Simulation summary

## orthorhombic Ca6SnSiO2 [Pmma]
PBEsol results
E_form: -1.61 eV per atom

## monoclinic Mn6Al2GaB6 [C2/m]
SevenNet-l3i5 (machine-learned potential) results
E_form: -0.47 eV per atom

## tetragonal CrAl2 [I4_1/amd]
optB86b-vdW results
remark: doubtful: it includes the strain energy of another functional's geometry
E_form: -0.03 eV per atom

## Fe2Al3Si [Fd-3m]
AM05 results
remark: doubtful: it includes the strain energy of another functional's geometry
E_form: -0.48 eV per atom